Simulation summary

| Compound | Space group | Case | Method | Surface energy [J/m²] |
|---|---|---|---|---|
| BeGaAsTe | P3m1 | (11-20) surface plane | r²SCAN+rVV10 | 0.67 |